Calculated properties

Crystal & System & Functional & Remark & Result \\
\hline
aluminum nitride & arsenic on the nitrogen site (AsN), charge +1, spin 1/2, about C3v symmetry, nucleus: Al with 3 N at 1.85 to 1.86 Å and 1 As at 2.47 Å, 2.47 Å from the atom with the most spin & HSE06 hybrid DFT & - & e²qQ/h of ²⁷Al 18.9 MHz; nuclear quadrupole coupling asymmetry η 0.00; net spin within the atom's Voronoi cell 0.078 electrons; local s-channel spin population (PAW-sphere projection) -0.003 electrons; p-orbital spin population in the atom's PAW sphere 0.015 electrons; atomic d spin population ρ$_d$ (PAW sphere) 0.016 electrons \\
theta-alumina & aluminum vacancy (VAl), charge 0, spin 3/2, on the Al site with 4 O at a mean 1.77 Å, about C2 symmetry, nucleus: Al with 6 O at 1.82 to 1.95 Å, part of the defect, 3.58 Å from the atom with the most spin & DD-PBE0 on HSE06 geometries & the ground state is unsure & e²qQ/h of ²⁷Al 6.24 MHz; net spin within the atom's Voronoi cell -0.011 electrons \\